DFT results

Within HSE06-D3(BJ)//r²SCAN+rVV10, the reaction MoCl5 → MoCl4* + Cl* at a full inhibitor layer of acetylacetone (enol) (bound by Hacac + OH* → C5H7O2* + H2O; 3.3 per nm²), less one molecule per cell, on amorphous HfO2 with 6.7 OH per nm² (1.19 nm² cell) (remark: not checked against measurements; one patch of a glass that a learned potential made; the inhibitors move aside, over an unknown barrier; the top may be a constrained point on the way into the layer) is found to have a transition-state energy (relative to the separated reactants) of -0.59 eV and a shift of the transition-state energy by the inhibitor (inhibited less uninhibited surface, each at its best site) of 2.30 eV.